| Crystal | Case | Functional | Remark | Transition level above valence band of amorphous In2O3 (+1/0) [eV] |
|---|---|---|---|---|
| complex of an O vacancy and 2 substitutional Al (replacing 2 neighboring Hf) close to the amorphous HfO<sub>2</sub>/amorphous In<sub>2</sub>O<sub>3</sub> interface | 0.0 Å into the a-HfO<sub>2</sub> from interface 1 | r2SCAN | one site in one model; a metastable level in HSE06; the defect moves or rebonds away from this site; a nearby site is lower; a lower state of another sort isn't counted; the same calculation in HSE06 missed its lab check | 0.66 |